First-principles data

* RuIn3 intermetallic, (100) slab, about 7 Å thick, with gallium in place of the outermost indium: LDA workfunction 4.18 eV
* Zr5TiZn4 in P4/mmm, (110) surface, 4.6 Å film: HSE06 workfunction 4.00 eV